DFT results

In2Al5As4P3 (R3m) by PET-OMat-S (machine-learned potential) (remark: without LO-TO splitting) → highest optical phonon frequency at Γ 432 cm^-1
ordered MoSn1.5Ge0.5 (Fmm2) by rSCAN → density of electronic states g(E) within roughly 0.2 eV on either side of the Fermi level 0.382 states/eV per atom
Hg3 S2 Te1 (P3m1) by r2SCAN meta-GGA → theoretical density 7.562 g/cm³, nearest-neighbor distance averaged over all atoms 2.603 Å, cell parameter a 4.340 Å, c-axis length 10.68 Å, Hg-site bond length averaged over the 4 nearest neighbours 2.667 Å
ordered In0.25Al0.75As0.75P0.25 (P3m1) by r2SCAN meta-GGA (remark: without LO-TO splitting) → highest optical phonon frequency at Γ 428 cm^-1